Computed values

At the RPBE ΔSCF on r²SCAN+rVV10 geometries level, a surface Co atom (bonded to H and 7 Si; 0.5 Å below the adsorbate-free surface's top heavy atom) beside reacted SiH3(NEt2) (split into C4H12NSi (on Co and Si) and H (on Co and Si)) on bare CoSi2(111), ending in a Si-Co-Si trilayer (coverage 0.91 per nm²) (remark: its lab check passed, but had no case like this; its calibration, in a metal, may not carry over; other products may be lower) shows a core-level Co 2p3/2 binding energy (from the Fermi level, calibrated to one measured line) of 778.51 eV.
According to r²SCAN ΔSCF on r²SCAN+rVV10 geometries, a surface Co atom (bonded to 9 Co, and to C of the adsorbate; level with the adsorbate-free surface's top heavy atom; one of 3 alike) beside the adsorbed product of the step SiMe3* → SiMe2* + Me* (earlier: SiMe3(NMe2) dissociates at its bond to NMe2) on bare Co(0001) (coverage 1.19 per nm²) (remark: its lab check passed, but had no case like this; its calibration, in a metal, may not carry over; the product may have lower forms; about the mean of a spin-split line) has a core-level Co 2p3/2 binding energy (from the Fermi level, calibrated to one measured line) of 778.34 eV.